Simulation summary

BiBa$_4$Sb$_3$O$_{10}$ (space group P1) by r2SCAN meta-GGA → volume per atom 18 Å^3/atom
AlB$_3$N$_4$ (space group P-4m2), +3% axial strain in the [110] direction by vdW-DF3-opt1 → volume per atom 7 Å^3/atom
GaNiGe (space group P4/nmm) by MACE-MPA-0 (machine-learned potential) → volume per atom 15 Å^3/atom
In4P3As (space group R-3m) by SCAN+rVV10 → volume per atom 21 Å^3/atom
Sn$_3$PbTeSe$_3$ (space group Amm2) by DFT (PBEsol) → volume per atom 28 Å^3/atom
Bi$_2$ScO$_4$Br (space group P4/mmm) by PET-MAD-S 1.6 (machine-learned potential) → volume per atom 16 Å^3/atom
AgRh$_2$Y$_3$ (space group P4/mmm), ε$_{biax}$ = +1.5% in the (001) plane by PET-OMAD-S (machine-learned potential) → volume per atom 21 Å^3/atom
Ge2Si3 (space group Cm) by r2SCAN+rVV10 → volume per atom 21 Å^3/atom
RuLaSi$_3$ (space group Fmm2) by PET-OMat-S (machine-learned potential) → volume per atom 18 Å^3/atom
ZrTiPd2Cu2In2 (space group P-4m2) by SG4 → volume per atom 16 Å^3/atom
YCaLiF$_6$ (space group P3) by PET-MAD-S 1.6 (machine-learned potential) → volume per atom 11 Å^3/atom
Y2CS (space group R3m), -1.5% biaxial strain in the (11-20) plane by r2SCAN meta-GGA → volume per atom 19 Å^3/atom